Computed values

Crystal; Space group; Case; Functional; Remark; Result; experiment
gas-phase dissociative electron attachment e⁻ + Nb(OEt)2 → Nb(OEt) + OEt⁻; -; -; r2SCAN-D4//ωB97X-D3(BJ); not checked against measurements; reaction threshold energy from thermochemistry at 0 K 3.41 eV; -
stack of 5 WS₂ monolayers arranged AbA, BcB, CaC, AbA, BcB from bottom to top; -; stacking order: bottom → top, anions: uppercase; DFT-LDA; "not checked against measurements; the LDA lacks long-range dispersion"; interlayer binding energy per interface 12.10 meV/Å²; -
α-AlF₃(011̄2) with one extra AlF₃ formula unit; -; ligand transfer F* + Al(CH3)3 → CH3* + AlF(CH3)2, which hands CH3 to the added Al atom (originally bonded to 5 F), surface unit cell of 1.92 nm²; transition-state theory on r2SCAN+rVV10; "this method missed its lab check on barriers; a higher saddle may lie on the way; much of the barrier may be the way back from a partly reacted state; the barrier may be largely the molecule's release from another site; the products lie above the transition state"; "common logarithm of the elementary-step rate constant in s⁻¹ at 150 °C, referenced to the adsorbed state -3.5; common logarithm of the elementary-step rate constant in s⁻¹ at 250 °C, referenced to the adsorbed state -0.1; common logarithm of the elementary-step rate constant in s⁻¹ at 350 °C, referenced to the adsorbed state 2.2"; -
AlHCl₂ adsorbed on the Al-terminated (110) surface of γ-TiAl; -; -; rev-vdW-DF2; this method missed its lab check on binding energies; "Gibbs adsorption energy within the harmonic approximation at 200 °C and 10 Pa -0.65 eV; Gibbs adsorption energy within the harmonic approximation at 300 °C and 10 Pa -0.38 eV; Gibbs adsorption energy within the harmonic approximation at 400 °C and 10 Pa -0.13 eV"; -
otherwise H-covered Si(001)-2×1, with one Ge atom just under the site; -; reaction SiH2Cl2(g) → SiH2Cl* + Cl* (dissociative adsorption) at the two atoms of one dimer (bare Si and bare Si), 2.36 nm² cell; HSE06-D3(BJ)//r2SCAN+rVV10; not checked against measurements; "E_ads before reaction (negative = bound) -0.53 eV; E_rxn (product vs. separated reactants) -2.57 eV"; -
amorphous InGaZnO4 (cooled at 270 K/ps); -; "H atom (neighbours Zn at 1.74 Å (which has 4 O), In at 2.06 Å (5 O); nearest O at 2.33 and 2.42 Å) with the most spin in its sphere at interstitial H (charge 0; as H on metal; nearest metals Zn at 1.7 Å, In at 2.1 Å, Ga at 2.7 Å, Zn at 2.8 Å and Ga at 3.0 Å)"; HSE06 on r2SCAN geometries; "a learned potential made the glass; the structure isn't a minimum in HSE06; this form is never the stable one in HSE06"; local s spin magnetization inside the PAW sphere 0.221 electrons; -
palladium; Fm3̄m; C–vacancy complex, nearest neighbors of C: 5 Pd; r2SCAN meta-GGA; run without spin, though r2SCAN would give the crystal moments; "ħω_min of the three C normal modes (frozen host) 60 meV; C vibrational energy ħω (middle of three modes, frozen host lattice) 72 meV; highest vibrational mode energy ħω of C (host atoms fixed) 72 meV"; -
Si2ON2; Cmc21; As on N's site, in the growth that favours it most, with chemical potentials relative to the elements of -0.09 eV for As and -2.18 eV for N; r2SCAN with HSE06 band edges; "not converged with the cell's size; the defect may not keep this charge in a larger cell; an unsure finite-size correction; not checked against measurements"; "formation energy at the VBM for charge state +4 2.36 eV; formation energy at the VBM for charge state +3 1.85 eV"; -
dissociation of NiF(OH) into Ni(OH) and F in the gas phase; -; -; ωB97M-V//ωB97X-D3(BJ); not checked against measurements; bond dissociation energy (BDE) at 0 K 5.09 eV; -
the reaction Al(EtCp)Cl2* → Al(EtCp)Cl* + Cl* on Al-terminated RuAl(100); -; -; optB88-vdW//rev-vdW-DF2; this method puts whole depositions too far uphill; energy change of the surface reaction, each species adsorbed on its own 0.36 eV; -
isolated neutral Ti–Te diatomic system; -; head-on approach along the lowest potential curve found, at the stated c.m. energy; scalar-relativistic PBE0; not checked against measurements; "r_min(E = 1000 eV) 0.610 angstrom; r_min(E = 3000 eV) 0.4252 angstrom"; -
HfCd; P4/nmm; r2SCAN structure; HSE06 + Boltzmann transport with a constant mean free path; the same calculation in r2SCAN missed its lab check; "apparent carrier density 1/(e·abs(⟨R_H⟩)) at 295 K 2.00 ×10²² cm⁻³; Hall mobility at 295 K normalized to a 1 nm mean free path 1.84 cm2/V·s"; -
Mo_4 on clean MgO(100); -; unreacted on the surface; rev-vdW-DF2; "the same calculation in r2SCAN+rVV10 missed its lab check; the heaped form may be barely stable, or a saddle"; energy of the heaped or upright form less the flat-lying form 0.59 eV; -
gaseous WMe6; -; name: hexamethyltungsten; binary-encounter-Bethe (BEB) theory on Hartree-Fock orbitals with an ωB97M-V threshold; "not checked against measurements; Hartree-Fock's electronic state may differ from DFT's"; "total electron-impact ionization cross section at 70 eV 23.4 Å²; total electron-impact ionization cross section at 100 eV 22.6 Å²; total electron-impact ionization cross section at 200 eV 17.7 Å²; total electron-impact ionization cross section at 500 eV 10.3 Å²; total electron-impact ionization cross section at 1000 eV 6.23 Å²"; -
gamma-TiCu; P4/nmm; -; r2SCAN meta-GGA; -; "cell parameter a 3.099 angstrom; c 5.872 angstrom"; a = 3.108 Å (B11)
CH₂CHN(CH₂)CH₂ surface species on a NiSi₂(111) slab with silicon termination; -; -; rev-vdW-DF2; -; "shortest C–Si bond length between adsorbate and surface 1.99 angstrom; length of the C–C bond in the adsorbed state 1.43 angstrom; r_max(C–N), adsorbate-internal bonds 1.47 angstrom"; -
1,3-diisopropyltriazene adsorbed on bare Cu(111); -; coverage 0.67 per nm², intact; vdW-DF2; the same calculation in r2SCAN+rVV10 missed its lab check; adsorption energy, negative when adsorption is favourable -0.87 eV; -
reaction Ni(tmeda)* → Ni* + tmeda* on Ni(111); -; tmeda: tetramethylethylenediamine; harmonic transition-state theory on r2SCAN+rVV10//rev-vdW-DF2; "the same calculation in rev-vdW-DF2 missed its lab check on barriers; DFT didn't follow the whole path"; "log10(k_1/s⁻¹), forward step, T = 200 °C -3.6; log10(k_1/s⁻¹), forward step, T = 300 °C -0.7; log10(k_1/s⁻¹), forward step, T = 400 °C 1.3; log10 of the reverse rate constant in s⁻¹ at 300 °C, per site at unit coverages 8.0"; -
a-GaZnO (Ga:Zn = 1:1); -; "O atom (bonded to 3 Ga; 2.50 Å from the defect) at an O vacancy holding one H (charge -1; as H on metal; the missing O was bonded to 3 Ga; nearest metals Ga at 1.8 Å, Ga at 1.9 Å, Ga at 2.3 Å, Zn at 3.1 Å and Zn at 3.2 Å)"; r2SCAN meta-GGA; "such values missed their lab check; a learned potential made the glass; metals trap two of the electrons, and in HSE06 such forms are almost never as stable as charge +1"; "NQCC C_Q for ¹⁷O 5.19 MHz; quadrupolar asymmetry 0.55"; -
(112̄0) slab in vacuum with 10 cation layers cleaved from bulk wurtzite ZnO (space group P6_3mc); -; with 2 adsorbed H₂O per face in a 29 Å² surface unit cell; r2SCAN+rVV10; "not checked against measurements; sensitive to the arrangement of H"; "cation layer 7 effective coordination number (layers numbered from the higher-vacuum-level side) 4.0; cation layer 8 effective coordination number (layers numbered from the higher-vacuum-level side) 4.0; cation layer 9 effective coordination number (layers numbered from the higher-vacuum-level side) 4.0; cation layer 10 effective coordination number (layers numbered from the higher-vacuum-level side) 3.9"; -
reaction H₂O + Ge(GeH₃)₃(OGeH₃) → GeH₃(OH) + Ge(OH)(GeH₃)₃ in aqueous solution; -; solutes in molecular (undissociated) form, 1 M in pure water, implicit solvation only; LC-ωPBE-D3(BJ)/SMD//B3LYP-D4; checked against only a few measurements; reaction free energy at 25 °C -2.0 kJ/mol; -
elemental silicon; -; Oᵢ center, C2 geometry, q = 0; r2SCAN meta-GGA; -; "average O–Si bond length (2 bonds of the defect O, 64-site supercell, single k-point) 1.615 angstrom; net integrated spin magnetization 0 μ_B"; -
clean Mo(110); -; ordered monolayer of the thiol C12H10S (R-SH → RS* + ½ H2, R = biphenyl-4-yl), 4.09 molecules/nm², 2 per cell; rev-vdW-DF2; -; "number of adsorbate–surface bonds averaged over the molecules 3.5 per molecule; average S(molecule)–Mo(surface) bond distance 2.54 angstrom"; -
ZnF2(110); -; reaction Zn* + F* + Hhfac(g) → Zn(hfac)* + HF(g) at a top Zn atom (originally bonded to 5 F), 1.65 nm² cell; ωB97M-V//r2SCAN+rVV10; not checked against measurements; ΔE_uptake of the ligand -0.58 eV; -